Simulation summary

formula	space group	case	method	remark	result
amorphous SiO2 with 4.1 OH per nm²	-	reaction [C5H9O2]* + Hf(NMe2)4 → NMe2* + [C5H9O2]Hf(NMe2)3 (Hf(NMe2)4 = tetrakis(dimethylamido)hafnium) at a full inhibitor layer of pivalic acid (bound by tBuCOOH + OH* → C5H9O2* + H2O; 2.8 per nm²), less one molecule per cell,, 1.45 nm² cell	optB88-vdW//r2SCAN+rVV10	not checked against measurements; one patch of a glass that a learned potential made; the slab has a lower form	energy of the adsorbed products relative to the separated reactants -1.75 eV
clean Cu(111) surface	-	reaction HfCp(NMe2)3 → Hf(C5H5)(NMe2)2* + NMe2* (HfCp(NMe2)3 = (cyclopentadienyl)tris(dimethylamido)hafnium) at a full inhibitor layer of butyl(dimethylamino)dimethylsilane (bound by SiMe2(nBu)(NMe2) → SiC8H20N* + ½ H2; 1.3 per nm²), less one molecule per cell,, 10 Pa gas pressure, 1.48 nm² cell	transition-state theory on rev-vdW-DF2//r2SCAN+rVV10	not checked against measurements; the inhibitors move aside, over an unknown barrier; the product can fall back, so it assumes a further step that takes 1 s; with estimated vibrations	base-10 logarithm of the per-site net rate in s⁻¹ at 150 °C, assuming no competing reactions -8.2; base-10 logarithm of the per-site net rate in s⁻¹ at 250 °C, assuming no competing reactions -9.9; base-10 logarithm of the per-site net rate in s⁻¹ at 350 °C, assuming no competing reactions -11.1
gas-phase dissociation TaCl5(py)⁻ → TaCl4(py) + Cl⁻	-	py: pyridine	ωB97M-V//ωB97X-D3(BJ)	not checked against measurements	E_diss at 0 K 2.39 eV
a-HfO2 with a surface OH coverage of 6.7 per nm²	-	reaction [C5H7O2]* + Hf(OtBu)4 → OtBu* + [C5H7O2]Hf(OtBu)3* (Hf(OtBu)4 = tetrakis(tert-butoxo)hafnium) at a full inhibitor layer of acetylacetone (enol) (bound by Hacac + OH* → C5H7O2* + H2O; 3.3 per nm²), 10 Pa gas pressure, 1.19 nm² cell	transition-state theory on rev-vdW-DF2//r2SCAN+rVV10	not checked against measurements; a higher saddle may lie on the way; a product has no bond to the surface, and might desorb; an unconfirmed saddle; one patch of a glass that a learned potential made; with estimated vibrations	log k_b (base 10, backward reaction, s⁻¹) at 250 °C -20.9
the gas-phase reaction Pt(mmp)2 → Pt(mmp) + mmp	-	mmp: 1-methoxy-2-methyl-2-propoxo	PBE0-D3(BJ)	-	minimum Pt-O distance to the leaving ligand in the reactant 1.997 Å; maximum Pt-O distance to the leaving ligand in the reactant 2.017 Å; summed Wiberg-Mayer bond order to the departing ligand 0.87; net Bader charge on the leaving group in the reactant -0.45 e; non-ZPE-corrected dissociation energy to fragments in their unrelaxed geometries 463 kJ/mol
amorphous In-Ga-Zn oxide (In:Ga:Zn = 3:1:2)	-	12 O atoms (those within 4 Å of the defect) at an O vacancy (charge +2; the missing O was bonded to 2 In and 1 Ga; nearest metals Ga at 2.4 Å, In at 2.6 Å, Ga at 3.2 Å, In at 3.3 Å and Zn at 3.4 Å)	r2SCAN	not checked against measurements; a learned potential made the glass; without the cell's charged background, about 0.2 eV higher per unit of positive charge	mean initial-state ΔE_B(O 1s) relative to the same atoms with no defect 0.21 eV
In dangling bond (backed by two As and one O) with added F near the interface of HfO2 on In-terminated InAs(001)	-	d = 0.2 Å into InAs, measured from interface 1 (HfO2 on the upper, cation-terminated (001) face of InAs)	r2SCAN	one site in one model; the site was built around H, so may be tight; a lower structure may be missing; the passivant also bonds to other atoms; not checked against measurements	energy gain on capture of a free F atom (positive if bound) without change of the charge state 0 5.22 eV; binding energy with respect to free atomic fluorine (positive if favorable) for a Fermi level at the InAs valence band edge 4.49 eV; F binding energy relative to the gas-phase atom (positive when bound, E_F midway between the VBM and CBM of InAs) 4.49 eV; F binding energy relative to the gas-phase atom (positive when bound, electron chemical potential at the InAs CBM) 4.49 eV
beta-Si3N4	P63/m	O on N's site, 2c (on the threefold axis) N site, charge +1, no free-carrier scattering, 1e20 defects/cm³, averaged over directions	r2SCAN + T-matrix and Boltzmann transport	this method missed its lab check on dopants that give free carriers; the defect's scattering is probably a little low; this method makes the pure crystal's conductivity far too high	κ_L (300 K, defect IFC perturbation only) 188 W/m·K